Calculated properties

Measurements on O2Sn (P42/mnm) find an electron mass of 0.3 m_e (density-of-states). Calculations on rutile O₂Sn with r2SCAN+rVV10 yield a m*_DOS,e of 0.22 m₀, a minimum directional electron effective mass of 0.20 m₀, a heaviest principal electron mass of 0.24 m₀, a valence-band DOS effective mass of 1.50 m₀, a mh* along the lightest direction of 1.44 m₀ and a hole effective mass in the heaviest direction of 1.90 m₀. Calculations on Ba₂O₆PbTh in R3̄, #148 with r2SCAN meta-GGA yield a m*_DOS,e of 1.21 m₀, a minimum directional electron effective mass of 0.59 m₀, a heaviest principal electron mass of 0.61 m₀, an interband spacing to the next-higher band at the electron band edge of 2.85 eV, a valence-band DOS effective mass of 5.91 m₀ and a mh* along the lightest direction of 0.93 m₀.